Calculated properties

Task: estimate the PBEsol result for Ge on Ni's site next to a vacancy of Ni in MnP-type NiSi (Pnma) (in the lowest form on its migration path) (remark: a rival form or path lies close; not checked against measurements).
Answer: trace of the relaxation volume tensor 2.4 Å3